Crystal, Space group, experiment, Functional, Result
GaSe, C2/m, GaSe (phase not stated): static permittivity 10.6 (in the basal plane), r²SCAN+rVV10, static dielectric constant 9.6
TlBa2PbO6, "R-3, rhombohedral", -, DFT (r2SCAN), volume 15.8 Å³/atom
CdC2O4, P21/c, -, r²SCAN+D4, density 4.11 g/cm³; energy above competing phases 88 meV/atom
Sc3Ti2N5, "R-3m, rhombohedral", -, "r²SCAN, from the optical spectrum", plasma energy of the free electrons 4.68 eV
NaSb3O4I2, "P1, triclinic", -, DD-RSH-CAM with spin-orbit coupling, theoretical band gap 3.60 eV
LuCuTe2, Pnma, -, r²SCAN+rVV10, volume 26.7 Å³/atom
Sr2LuNbO6, "P21/c, monoclinic", -, DFT (r2SCAN), density 6.50 g/cm³; energy above competing phases -47 meV/atom; cohesive energy 6.54 eV/atom
PI3, "R3, rhombohedral", "PI3 (P63): formation enthalpy -10.9 kcal/mol (298 K, relative to white phosphorus)", r²SCAN+rVV10, formation energy -0.06 eV/atom
K6PdTe2, "P-6, hexagonal", -, derived from perturbation theory for the dielectric response (r²SCAN), largest principal refractive index 2.39; mean Born charge of Pd -1.57 e
half-Heusler MgPdSb, -, -, "phonons alone in PBEsol, at 300 K", mean free path of electrons at 300 K 11.7 nm
Cu2HfBr6, "R-3, rhombohedral", -, r²SCAN+rVV10, density 5.47 g/cm³; energy above competing phases 34 meV/atom; cohesive energy 3.64 eV/atom
TlCa2SbTe4, "Cmmm, orthorhombic", -, rev-vdW-DF2, net magnetic moment 0.00 μB/atom
PdH2, "Fm-3m, cubic", -, DFT (r2SCAN), density 8.20 g/cm³; energy above competing phases 128 meV/atom; states at Fermi level 0.03 per eV per atom
ZrGe, "Cmcm, orthorhombic", -, DFT (r2SCAN), density 7.25 g/cm³; energy above competing phases 12 meV/atom; cohesive energy 5.65 eV/atom; states at Fermi level 0.29 per eV per atom
KTiF5, "C2/c, monoclinic", -, DFT (r2SCAN), formation energy -3.56 eV/atom
LaRh4Al6, "P-6m2, hexagonal", -, DFT (PBEsol), logarithmic mean energy of the phonons that couple 14.1 meV; London penetration depth without defects 56 nm; coherence length without defects 1862 nm; product of λ and the phonons' mean square energy 152 meV²